Calculated properties

* formation of SiF(OH)3 and SiH(GeH3)3 from HF and Si(OH)3(Si(GeH3)3) in an aqueous medium, undissociated molecules at 1 mol/L in pure water, no explicit solvent: ωB97M-V/C-PCM//B3LYP-D4 (remark: checked against only a few measurements) Gibbs energy of reaction at 25 °C -151.0 kJ/mol
* N in a subsurface interstitial site of stepped Ru(10-15), the most weakly bound atom of an adsorbed layer of 9.9 N atoms/nm² (10 per cell), with the others left on the surface, most stable site 2.15 to 4.3 Å deep: r²SCAN+rVV10 on rescaled rev-vdW-DF2 geometries (remark: the same calculation in rev-vdW-DF2 missed its lab check on pure metals; reference state: metastable, as a structure with two adatoms bonded lies lower) energy relative to N on the surface 1.01 eV
* a rearranged form of hydroxylated hexagonal La2O3(0001), with OH, after adsorbing 3.3 HF per nm², 1.20 nm² cell: r²SCAN+rVV10 (remark: a rebuilt layer, which a real surface needn't reach) number of broken back bonds in the cell 9
* unpassivated MgO(100) surface, ligand transfer O* + TiF4 → O-TiF3* + F*, which hands F to a top Mg atom (originally bonded to 5 O), 1.41 nm² cell: r²SCAN+rVV10 (remark: the saddle may be that of another motion) zero-point correction to the activation barrier (from the adsorbed state) -0.03 eV, zero-point correction to the transition-state energy (relative to the separated reactants) 0.02 eV
* AlSb [F-43m], recoiling Sb atom, bonded to 4 Al, 144-atom cell at 0 K, kicked about 3° off [100], 52° from pointing at a bonded neighbour, on a line that passes 2.0 Å from the Al atom 4.7 Å ahead, one trajectory after a recoil of 13.1 eV: r²SCAN molecular dynamics kinetic energy of the struck atom (at 76.56 fs) 4.34 eV, kinetic energy of the struck atom (at 114.23 fs) 1.52 eV, kinetic energy of the struck atom (at 172.66 fs) 0.12 eV, kinetic energy of the struck atom (at 255.45 fs) 0.23 eV, kinetic energy of the struck atom (at 382.06 fs) 0.01 eV, kinetic energy of the struck atom (at 576.85 fs) 0.04 eV
* B segregated to the coincidence interface between Ru(0001) and N-terminated wurtzite AlN(000-1), most stable site, one solute atom per 0.76 nm², matched at 4:3 surface cells, rotated by 30°, AlN strained by 0.5% and 0.5%: r2SCAN (remark: an idealized interface, with no sites tried inside the AlN) shortest B-N distance from the solute 1.43 Å, Bader charge of the B solute 0.82 e, Voronoi volume of the B solute 9.2 Å³
* Si0.5Ge0.5(100)-(2×1) with one F per dimer atom, etch step H(g) → H (on its neighbour Si), with the surface's Ge-Si parted (the first reaction of H• near the Ge-Si back bond of (*Si)2GeF2; once the site has reacted with 1 F2), near the site: one Si atom starts bonded to Si at 2.35, Ge at 2.39, Ge at 2.39, Ge at 2.40 Å, 1.22 nm² cell: HSE06-D3(BJ)//r²SCAN+rVV10 with a ωB97M-V cluster correction (remark: not checked against measurements; one random arrangement of the alloy) reaction energy (from the separated reactants to the product) -0.96 eV
* Mg_Ga + H near the interface of amorphous HfO2 on amorphous InGa3Zn2O8, 2.9 Å into the amorphous InGa3Zn2O8 from interface 1: HSE06 (remark: one site in one model; its depth differs with its charge; not checked against measurements) binding energy (positive if bound) relative to a free H atom (charge +1 before and after) 4.43 eV, binding energy (positive if bound) relative to a free H atom (Fermi level at the VBM of amorphous InGa3Zn2O8) 5.81 eV
* amorphous multicomponent oxide with In, Ga and Zn cations in a mole ratio of 1:2:1, O atom (neighbours Ga at 1.80 Å (which has 4 O), Ga at 1.89 Å (5 O), Ga at 1.97 Å (5 O)), defect-free, quenched sample 8: r²SCAN ΔSCF (remark: not checked against measurements; a learned potential made the glass) core-level O 1s binding-energy shift (relative to its element's mean in the defect-free film) 0.21 eV
* solid Ti(hmds)2(NMe2)Cl, molecular crystal, space group P21/c, 8 formula units per primitive cell, hypothetical packing copied from the Zr analogue: r²SCAN+rVV10//rev-vdW-DF2 (remark: the same calculation in rev-vdW-DF2 missed its lab check on differences between like compounds) static sublimation energy (no vibrations) 130.8 kJ/mol, sublimation enthalpy at 298 K (estimated as the static energy minus 2RT) 125.9 kJ/mol
* additional palladium atom in the amorphous WSi2 matrix, relaxed from the largest voids, mean over sites: r2SCAN (remark: not checked against measurements; a learned potential made the glass) solution energy (against bulk Pd) -0.98 eV
* cubic diamond (C), Zr_{C} center, in its lowest form at each charge: r2SCAN lowest principal value of the elastic dipole (positive if it expands the crystal) (charge 0) 22.7 eV, middle principal value of the elastic dipole (positive if it expands the crystal) (charge 0) 57.5 eV, highest principal value of the elastic dipole (positive if it expands the crystal) (charge 0) 57.5 eV
* wurtzite AlN, Os_{Al} center, net spin 2 μB at charge +3 and 1 μB at charge +2: r2SCAN (remark: such barriers missed their lab check, and real ones can be far lower) classical capture barrier from the configuration-coordinate curves (hole capture at charge +2) 0.09 eV, Marcus capture barrier (hole capture at charge +2) 0.09 eV
* isolated NH3 molecule on an unsupported 1H-MoS2 monolayer containing a one-ring hole (three Mo columns and three S columns removed), chemisorbed: r²SCAN+rVV10 (remark: one such state, which may not be the lowest) largest displacement of an atom of the sheet 0.16 Å, net spin moment 0.00 μB, size of the largest atomic moment that opposes the main one (in its PAW sphere) 0.48 μB, size of the largest atomic moment (in its PAW sphere) 0.48 μB
* protonolysis reaction Ti(NH2)2Cl2(g) + NH3(g) → Ti(NH2)3Cl(g) + HCl(g): transition-state theory with Eckart tunneling on ωB97M-V//ωB97X-D3(BJ) (remark: this method missed its lab check on rates) log10 of the reaction probability per collision (100 °C, high-pressure limit) -12.4, log10 of the reaction probability per collision (200 °C, high-pressure limit) -10.8, log10 of the reaction probability per collision (300 °C, high-pressure limit) -9.6, log10 of the reaction probability per collision (400 °C, high-pressure limit) -8.8
* amorphous In-Ga oxide (In:Ga = 3:1), O atom (bonded to 2 In and 1 Ga; to 3 In and 1 Ga without the defect; 3.33 Å from the defect) at interstitial H (charge -1; as a hydroxyl; nearest metals In at 2.3 Å, In at 2.4 Å, In at 2.7 Å, In at 2.9 Å and In at 2.9 Å): LAK on r²SCAN geometries (remark: such values missed their lab check; a learned potential made the glass; metals trap two of the electrons, and in HSE06 such forms are almost never as stable as charge +1) quadrupole coupling C_Q of ¹⁷O 2.98 MHz